Computed values

vdW-DF-C09 predicts that a neutral Cs vacancy in CsKS in P4/nmm (24-atom cell) (remark: doubtful: the moment doesn't fit the electron count, so bands are partly filled on this k-mesh) has a calculated widest gap in the density of states around E<sub>F</sub> of 2.410 eV and a calculated HOMO-LUMO gap of 0.000 eV.

TASK predicts that Rh<sub>2</sub>LaP<sub>2</sub> in P4/nmm has an average DOS within approximately ±0.4 eV of the Fermi level of 0.479 states/eV per atom.

HSE gives a (11-20)-oriented surface of NiNaO<sub>6</sub>I in P312 (t<sub>film</sub> = 9.9 Å) an electron affinity of 6.0 eV.

GGA-PBEsol gives a (001)-oriented surface of Ni<sub>8</sub>PtCo<sub>2</sub> in C2/m (t<sub>film</sub> = 5.4 Å) an average DOS within approximately ±0.2 eV of the Fermi level of 1.410 states/eV per atom, a spin polarization P close to the Fermi level of -68.80 % and a largest atomic spin magnetic moment of 2.007 μB.